Na2 Te1 (Fm-3m, #225)
functional: DD-r²SCANH with spin-orbit coupling
calculated energy gap: 3.7 eV